Ga₂BeO₄ [I4̄2d, tetragonal] by r2SCANh -> average volume per atom 10.0 Å3/atom